{"compound": "ordered Ba0.5Ca0.5Te", "space_group": "#160", "method": "r²SCAN", "remark": "without LO-TO splitting", "top zone-centre optical mode [1/cm]": 194}
{"compound": "Al2In2PAsSb2", "space_group": "#42", "method": "HISS", "calculated electronic band gap [eV]": 1.21}